Calculated properties

## monoclinic ordered Ta0.5Nb0.5W [C2/c], (001)-oriented surface, 9.2 Å thick film
PBE results
electronic density of states near the Fermi level (within about 0.2 eV): 0.817 states/eV per atom

## RuCo4 [C2/m], (001) surface, 15.8 Å film
vdW-DF-C09 results
electronic density of states near the Fermi level (within about 0.2 eV): 1.536 states/eV per atom
spin polarisation near the Fermi level: -25.15 %
highest spin magnetic moment among all atomic sites: 1.572 μ_B

## orthorhombic manganese cobalt boride (MnCoB4) [Pmm2], (110)-oriented surface, 4.7 Å thick film
LDA results
electronic density of states near the Fermi level (within about 0.2 eV): 0.557 states/eV per atom

## SnGe [P-3m1], (10-10) surface, 7.4 Å film, hydrogen-capped
rev-vdW-DF2 results
electronic density of states near the Fermi level (within about 0.2 eV): 0.057 states/eV per atom

## A7 Sb, (0001)-oriented surface, 14.7 Å thick film
PBEsol results
electronic density of states near the Fermi level (within about 0.2 eV): 0.131 states/eV per atom

## tetragonal LaC2 [I4/mmm], (001)-oriented surface, 13.1 Å thick film
LDA results
electronic density of states near the Fermi level (within about 0.2 eV): 0.304 states/eV per atom

## Au3In [I4/mmm], (100) surface, 8.3 Å film
PBE results
remark: doubtful
electronic density of states near the Fermi level (within about 0.2 eV): 0.339 states/eV per atom

## tetragonal Ru-Ir-Ga-Al compound RuIrGaAl [P4mm], (110)-oriented surface, 4.2 Å thick film
PBEsol results
electronic density of states near the Fermi level (within about 0.2 eV): 1.098 states/eV per atom

## 3R-NbS2
SCAN results
electronic density of states near the Fermi level (within about 0.2 eV): 0.841 states/eV per atom
mean Fermi velocity ⟨vF⟩: 2.455 10⁵ m/s

## SrYCoO4 [I4mm], (100) surface, 9.2 Å film
PBEsol results
electronic density of states near the Fermi level (within about 0.2 eV): 0.419 states/eV per atom

## monoclinic niobium tungsten sulfide (NbW2S6) [Cm]
LDA results
electronic density of states near the Fermi level (within about 0.2 eV): 0.333 states/eV per atom

## orthorhombic Fe-Ni compound Fe2Ni [Immm], (010)-oriented surface, 8.4 Å thick film
PBEsol results
electronic density of states near the Fermi level (within about 0.2 eV): 0.993 states/eV per atom
spin polarisation near the Fermi level: -59.15 %
highest spin magnetic moment among all atomic sites: 2.810 μ_B

## trigonal tantalum titanium carbide (Ta2TiC3) [P-3m1], (10-10)-oriented surface, 5.4 Å thick film
PBEsol results
electronic density of states near the Fermi level (within about 0.2 eV): 0.626 states/eV per atom

## V [Im-3m]
r²SCAN results
electronic density of states near the Fermi level (within about 0.2 eV): 1.617 states/eV per atom
mean Fermi velocity ⟨vF⟩: 4.257 10⁵ m/s

## cubic lead germanide (PbGe) [F-43m], (110)-oriented surface, 11.4 Å thick film
PBEsol results
remark: doubtful
electronic density of states near the Fermi level (within about 0.2 eV): 0.228 states/eV per atom

## orthorhombic titanium cobalt silicide (TiCoSi) [Pnma], (100)-oriented surface, 9.2 Å thick film
PBE results
electronic density of states near the Fermi level (within about 0.2 eV): 0.847 states/eV per atom

## B2 RuAl, (110)-oriented surface, 4.2 Å thick film
PBEsol results
electronic density of states near the Fermi level (within about 0.2 eV): 1.594 states/eV per atom

## LiAg2Cd [Fm-3m], (110) surface, 4.6 Å film
PBEsol+D3(BJ) results
remark: doubtful
electronic density of states near the Fermi level (within about 0.2 eV): 0.367 states/eV per atom

## orthorhombic titanium nickel silicide (TiNiSi2) [Pmmn], (100)-oriented surface, 3.8 Å thick film
LDA results
electronic density of states near the Fermi level (within about 0.2 eV): 0.761 states/eV per atom

## C40 TaSi2 [P6222], (0001) surface, 6.5 Å film
PBE results
electronic density of states near the Fermi level (within about 0.2 eV): 0.780 states/eV per atom

## hexagonal Re-Fe compound ReFe3 [P63/mmc], (0001)-oriented surface, 6.1 Å thick film
PBE results
remark: doubtful
electronic density of states near the Fermi level (within about 0.2 eV): 1.038 states/eV per atom
spin polarisation near the Fermi level: -31.62 %
highest spin magnetic moment among all atomic sites: 1.997 μ_B

## orthorhombic NiSi [Pnma], (100)-oriented surface, 10.4 Å thick film
PBEsol results
electronic density of states near the Fermi level (within about 0.2 eV): 0.403 states/eV per atom

## orthorhombic iridium palladium silicide (IrPdSi2) [Pmn21], (010)-oriented surface, 10.8 Å thick film
PBE results
electronic density of states near the Fermi level (within about 0.2 eV): 0.546 states/eV per atom

## hcp Cu [P63/mmc]
PBE results
electronic density of states near the Fermi level (within about 0.2 eV): 0.334 states/eV per atom
mean Fermi velocity ⟨vF⟩: 9.582 10⁵ m/s